Simulation summary

With vdW-DF2, we obtain for Mg2SSe (#122) an elastic stiffness coefficient c33 of 63.44 GPa, an elastic stiffness coefficient c44 of 29.64 GPa, a Poisson's ratio (Hill) of 0.316, a speed of sound (longitudinal, polycrystalline) of 5.385 km s⁻¹, a transverse sound velocity vt of the polycrystalline aggregate of 2.795 km s⁻¹ and an elastic-constant Debye temperature TD of 316.2 K.
Calculations on HfS (hafnium sulfide) (#194) with DFT-HSE06 yield a computed energy gap of 0.0 eV.